FeSi-type RuGe(001) surface, t_film = 9.7 Å / SevenNet-0 (machine-learned potential) / surface energy γ: 1.18 J/m2